rearranged form of bare β-Ga2O3(010), then modified (O replaced by 2 Cl: 0.7 per nm²), recoil ejection of Cl from the surface, outermost surface Cl, 2-fold coordinated to Ga, one run after a 5.854 eV kick straight out along the normal, lateral cell area 1.37 nm², 0 K | r²SCAN molecular dynamics | normal translational energy E_n of Cl at time 9.45 fs 5.14 eV | normal translational energy E_n of Cl at time 20.18 fs 3.98 eV | normal translational energy E_n of Cl at time 32.43 fs 2.97 eV | normal translational energy E_n of Cl at time 44.01 fs 2.31 eV | normal translational energy E_n of Cl at time 59.67 fs 1.71 eV | normal translational energy E_n of Cl at time 77.21 fs 1.31 eV